Simulation summary

At the PW91 level, the ordered Mg0.5Zn0.5Te (11-20) surface (R3m) (6.6 Å film) shows an electron affinity χ of 3.6 eV.